Task: estimate the PBEsol result for Mo3Nb2Hf3N8 [Pm] (+3% axial strain along [100] at fixed cross-section).
Answer: mean nearest-neighbor separation 2.213 angstrom, minimum first-shell distance around Hf 2.239 angstrom and longest Hf–X distance (X = first-shell neighbor) 2.316 angstrom

Q: What does PBEsol give for HgKCl3 [Pm-3m] (in the unit cell of KCdCl3)?
A: The mean nearest-neighbor separation is 2.792 angstrom and the average of the 6 shortest interatomic distances from the Hg site is 2.579 angstrom.

Q: What does PBE give for ordered Zn0.5Cd0.5SnO3 [R3] (+3.6% axial strain along [0001] at fixed cross-section)?
A: The mean nearest-neighbor separation is 2.077 angstrom, the minimum first-shell distance around Zn is 2.044 angstrom and the longest Zn–X distance (X = first-shell neighbor) is 2.044 angstrom.

Q: What does LDA give for ordered In0.75Ga0.25N [P63mc] (+2% (10-10) biaxial strain, out-of-plane dimension fixed)?
A: The mean nearest-neighbor separation is 2.033 angstrom, the minimum first-shell distance around Ga is 1.955 angstrom and the longest Ga–X distance (X = first-shell neighbor) is 1.981 angstrom.

Task: estimate the PBE result for ordered In0.5Ga0.5As0.5Sb0.5 [R3m] (in the unit cell of InGaPSb).
Answer: mean nearest-neighbor separation 2.603 angstrom and average of the 4 shortest interatomic distances from the As site 2.585 angstrom

Task: estimate the PBEsol result for ordered Pd2Ge0.5Si0.5 [C2/m] (-3.6% (001) biaxial strain, out-of-plane dimension fixed).
Answer: mean nearest-neighbor separation 2.397 angstrom, minimum first-shell distance around Pd 2.383 angstrom and longest Pd–X distance (X = first-shell neighbor) 3.050 angstrom

Task: estimate the PBE result for aragonite-type PbCO3 (in the unit cell of CaCO3).
Answer: mean nearest-neighbor separation 1.516 angstrom and average of the 6 shortest interatomic distances from the Pb site 2.474 angstrom

Q: What does PBEsol give for ordered SnS0.5Se0.25Te0.25 [Pmmm] (in the unit cell of Cd4S2SeTe)?
A: The mean nearest-neighbor separation is 2.778 angstrom and the average of the 6 shortest interatomic distances from the Sn site is 2.809 angstrom.

Task: estimate the PBEsol result for a freestanding sheet of ordered SnSe0.5Te1.5 (in the unit cell of W2SeTe3).
Answer: mean nearest-neighbor separation 2.893 angstrom, distance between the outermost atomic planes 5.726 angstrom and average of the 6 shortest interatomic distances from the Sn site 3.084 angstrom

Q: What does r2SCAN give for a freestanding sheet of Sn2SbPCl2 (in the unit cell of Sn2AsPCl2)?
A: The mean nearest-neighbor separation is 2.423 angstrom, the distance between the outermost atomic planes is 3.795 angstrom and the average of the 3 shortest interatomic distances from the Sb site is 2.768 angstrom.

Task: estimate the PBEsol result for B20 CrSi (+1.5% axial strain along [111] at fixed cross-section).
Answer: mean nearest-neighbor separation 2.296 angstrom, minimum first-shell distance around Si 2.291 angstrom and longest Si–X distance (X = first-shell neighbor) 2.848 angstrom

Task: estimate the PBE result for ordered Sc0.125In0.875N [C2/m] (-3% axial strain along [001] at fixed cross-section).
Answer: mean nearest-neighbor separation 2.293 angstrom, minimum first-shell distance around N 2.277 angstrom and longest N–X distance (X = first-shell neighbor) 2.359 angstrom

Task: estimate the PBEsol result for kotoite (Mg3B2O6) (-4.5% (010) biaxial strain, out-of-plane dimension fixed).
Answer: mean nearest-neighbor separation 1.539 angstrom, minimum first-shell distance around B 1.361 angstrom and longest B–X distance (X = first-shell neighbor) 1.382 angstrom

Q: What does PBE give for a freestanding sheet of Sb3GaSe4Te2 (biaxially strained in plane by -0.5%)?
A: The mean nearest-neighbor separation is 2.674 angstrom, the distance between the outermost atomic planes is 8.159 angstrom, the minimum first-shell distance around Ga is 2.422 angstrom and the longest Ga–X distance (X = first-shell neighbor) is 2.547 angstrom.

Task: estimate the PBEsol result for TiO2 [P42/mnm] (on the lattice of SnO2).
Answer: mean nearest-neighbor separation 2.057 angstrom and average of the 6 shortest interatomic distances from the Ti site 2.069 angstrom

Q: What does PBE give for B2 TlCa (shear strain of +2.25% between the [001] and [110] directions)?
A: The mean nearest-neighbor separation is 3.345 angstrom, the minimum first-shell distance around Ca is 3.345 angstrom and the longest Ca–X distance (X = first-shell neighbor) is 3.417 angstrom.

Q: What does PBE give for ordered Cd0.25Hg0.25Zn0.5Se [P3m1] (+2% (11-20) biaxial strain, out-of-plane dimension fixed)?
A: The mean nearest-neighbor separation is 2.576 angstrom, the minimum first-shell distance around Hg is 2.699 angstrom and the longest Hg–X distance (X = first-shell neighbor) is 2.723 angstrom.

Task: estimate the r2SCAN+rVV10 result for PtWS4 [P2/m] (in the unit cell of WPtSe4).
Answer: mean nearest-neighbor separation 2.437 angstrom and average of the 3 shortest interatomic distances from the S site 2.446 angstrom

Q: What does PBE give for Ir3Pt [P2/m] (in the unit cell of PtNi3)?
A: The mean nearest-neighbor separation is 2.523 angstrom and the average distance from the Ir site to its first coordination shell is 2.669 angstrom.

Task: estimate the r2SCAN result for VTaO5 [Pmm2] (shear strain of +1.5% between the [010] and [001] directions).
Answer: mean nearest-neighbor separation 1.799 angstrom, minimum first-shell distance around O 1.600 angstrom and longest O–X distance (X = first-shell neighbor) 2.044 angstrom

Task: estimate the PBEsol result for Al6Au5Pd [C2/m] (in the unit cell of PdNi5Al6).
Answer: mean nearest-neighbor separation 2.484 angstrom and average of the 8 shortest interatomic distances from the Au site 2.511 angstrom

Q: What does PBE give for Al3In2BN6 [P3m1] (in the unit cell of Ga2Al3BN6)?
A: The mean nearest-neighbor separation is 1.806 angstrom and the average of the 4 shortest interatomic distances from the In site is 2.023 angstrom.

Task: estimate the rev-vdW-DF2 result for CdSnO2 [Cm] (in the unit cell of SnGeO2).
Answer: mean nearest-neighbor separation 2.237 angstrom and average of the 2 shortest interatomic distances from the Cd site 2.296 angstrom

Q: What does PBEsol give for Cd [Fm-3m] (remark: doubtful)?
A: The mean nearest-neighbor separation is 3.100 angstrom and the average of the 12 shortest interatomic distances from the Cd site is 3.100 angstrom.

Q: What does r2SCAN give for SnPd2Lu2 [P4/mbm] (in the unit cell of Lu2Pd2Pb)?
A: The mean nearest-neighbor separation is 2.859 angstrom and the average of the 14 shortest interatomic distances from the Sn site is 3.313 angstrom.

Task: estimate the PBEsol result for ordered PbTe0.25Se0.75 [Pm-3m] (-3.6% axial strain along [111] at fixed cross-section).
Answer: mean nearest-neighbor separation 3.054 angstrom, minimum first-shell distance around Pb 3.054 angstrom and longest Pb–X distance (X = first-shell neighbor) 3.054 angstrom

Task: estimate the PBE result for Ruddlesden–Popper V3Sr4O10 (+1% (001) biaxial strain, out-of-plane dimension fixed).
Answer: mean nearest-neighbor separation 2.106 angstrom, minimum first-shell distance around O 1.925 angstrom and longest O–X distance (X = first-shell neighbor) 1.985 angstrom

Task: estimate the r2SCAN result for ordered Mg0.5Cd0.5GaAlO4 [Imm2] (+2% axial strain along [100] at fixed cross-section).
Answer: mean nearest-neighbor separation 1.962 angstrom, minimum first-shell distance around O 1.907 angstrom and longest O–X distance (X = first-shell neighbor) 2.111 angstrom

Q: What does PBE+D3(BJ) give for MoVSe3Te [P3m1] (in the unit cell of WMoSe3Te)?
A: The mean nearest-neighbor separation is 2.538 angstrom and the average of the 6 shortest interatomic distances from the V site is 2.533 angstrom.

Task: estimate the PBEsol result for ordered Ge0.25Si0.75O2 [P-4] (+3% axial strain along [100] at fixed cross-section).
Answer: mean nearest-neighbor separation 1.635 angstrom, minimum first-shell distance around Ge 1.734 angstrom and longest Ge–X distance (X = first-shell neighbor) 1.738 angstrom

Q: What does PBEsol give for a freestanding sheet of ZnGeI4?
A: The mean nearest-neighbor separation is 2.861 angstrom, the distance between the outermost atomic planes is 3.402 angstrom, the unit cell dimension a is 4.090 angstrom, the cell length b is 7.152 angstrom and the average of the 6 shortest interatomic distances from the Zn site is 2.841 angstrom.

Q: What does r2SCAN+D3(BJ) give for Zr2CS2 [I4/mmm] (on the lattice of Ti2CS2)?
A: The mean nearest-neighbor separation is 2.260 angstrom and the average of the 2 shortest interatomic distances from the Zr site is 2.024 angstrom.